Computed values

YbMn$_2$Ge$_2$(100) slab (space group No. 139), 3.9 Å slab by GGA-PBEsol → surface energy 1.75 J m-2
RhGaO$_4$(110) slab (space group No. 109), 11.2 Å slab by OFR2 (remark: doubtful: it includes the strain energy of another functional's geometry) → surface energy 1.47 J m-2
Sc$_6$As$_2$S(110) slab (space group No. 12), 10.6 Å slab by HSE (remark: doubtful: it includes the strain energy of another functional's geometry) → surface energy 1.49 J m-2
RuRh$_3$Co$_2$(11$\bar{2}$0) slab (space group No. 156), 5.3 Å slab by GGA-PBEsol → surface energy 3.00 J m-2
TlCoBiCl6 (space group P312), (11-20) surface, 13.4 Å film by r²SCAN → surface energy 0.14 J m-2
LiC$_2$HO$_2$(010) slab (space group No. 2), 14.1 Å slab by vdW-DF-C09 (remark: doubtful: it includes the strain energy of another functional's geometry) → surface energy 0.48 J m-2
Rb$_2$KOCl(110) slab (space group No. 63), 3.9 Å slab by GGA-PBEsol → surface energy 0.25 J m-2
CsMgInAs2 (space group C2/m), (010) surface, 6.6 Å film by GGA-PBEsol → surface energy 0.51 J m-2
Mg$_5$Zn$_4$(100) slab (space group No. 139), 13.1 Å slab by HSE (remark: doubtful: it includes the strain energy of another functional's geometry) → surface energy 0.72 J m-2
Au$_3$Zn(11$\bar{2}$0) slab (space group No. 187), 7.3 Å slab by GGA-PBEsol → surface energy 1.13 J m-2
Ru$_3$CuAl$_2$(10$\bar{1}$0) slab (space group No. 164), 14.5 Å slab by rev-vdW-DF2 (remark: doubtful: it includes the strain energy of another functional's geometry) → surface energy 2.44 J m-2
Y$_3$Sc$_2$InN$_6$(010) slab (space group No. 65), 7.1 Å slab by SevenNet-0 (machine-learned potential) → surface energy 1.02 J m-2
Ni$_5$Cu(11$\bar{2}$0) slab (space group No. 187), 7.4 Å slab by GGA-PBEsol → surface energy 2.55 J m-2
V$_3$W$_3$Mo$_2$(010) slab (space group No. 71), 4.4 Å slab by HSE (remark: doubtful: it includes the strain energy of another functional's geometry) → surface energy 3.31 J m-2
Y$_3$ScAg$_2$(101) slab (space group No. 123), 10.2 Å slab by DFT-LDA (remark: doubtful: it includes the strain energy of another functional's geometry) → surface energy 1.48 J m-2
Hf2Rh2Au (space group P4/mbm), (100) surface, 3.7 Å film by HSE (remark: doubtful: it includes the strain energy of another functional's geometry) → surface energy 1.89 J m-2